Formula	Symmetry	System	experiment	Method	Remark	Result
TiHfCN	R3m	-	-	GGA-PBEsol	-	DOS within ~0.2 eV of EF 0.294 states/eV per atom; mean magnitude of the group velocity on the Fermi surface 6.726 10⁵ m/s
rhombohedral Al2AgNi	R3m	-	-	EAM (force field)	doubtful: it relaxed to a cell whose proportions differ from the given one's by over 8%; without LO-TO splitting	top zone-centre optical mode 287 cm^-1
corundum-type indium sesquioxide	R-3c	-	formation enthalpy = -925.92 kJ/mol, or -1.9193 eV/atom (α, 298 K)	SCAN	doubtful: it includes the strain energy of another functional's geometry	enthalpy of formation -1.85 eV atom⁻¹
tetragonal In2AgKSe4	I-4	-	-	GGA-PBE	doubtful	static εr 11.4
orthorhombic Ti2LaKO6	Pmm2	N(O) center (site 4 of 4), 1/24 substitution	-	GGA-PBEsol	-	substitutional energy 5.18 eV
trigonal Al2NP	P3m1	-	-	PBE+D3(BJ)	-	enthalpy of formation -0.75 eV atom⁻¹
monoclinic AlCrB3	Cm	-	-	GGA-PBEsol	-	atomic volume 9.0 A^3/atom
InGa3P3As	P1	neutral Ga vacancy (site 3 of 3), 32-atom cell, from the pure elements	-	PET-MAD-S 1.6 (machine-learned potential)	-	formation energy 4.30 eV
trigonal MoTaCN	P3m1	-	-	GGA-PBE	-	atomic volume 10.8 A^3/atom
SnMoS2Se2	P3m1	neutral Mo vacancy (site 2 of 2), 36-atom cell	-	optB88-vdW	-	DOS within ~0.4 eV of EF 0.365 states/eV per atom
zincblende aluminium phosphide	F-43m	(110) surface plane, 7.7 Å thick film	-	GGA-PBEsol	-	E_vac − E_VBM 5.79 eV
trigonal NbTiC	P3m1	(11-20) surface plane, 6.1 Å thick film	-	PET-OMAD-S (machine-learned potential)	-	surface energy σ 3.00 J m⁻²
orthorhombic Al3Ni2Pt	Cmmm	-	-	SevenNet-0 (machine-learned potential)	-	atomic volume 13.0 A^3/atom
rock-salt TiN	Fm-3m	(001) surface, 8.4 Å film	-	GGA-PBEsol	-	mean nearest-neighbour (NN) spacing 2.027 angstrom; film thickness measured between the outermost atomic centers 6.387 angstrom; shortest interatomic distance d_min 1.955 angstrom
triclinic Cu2LiNaO4	P-1	-	-	r²SCAN+D3(BJ)-ATM	-	CBM effective mass 0.90 m_e
alpha-iron	-	(111) surface plane, 8.9 Å thick film	-	GGA-PBEsol	doubtful	shortest interatomic distance d_min 2.299 angstrom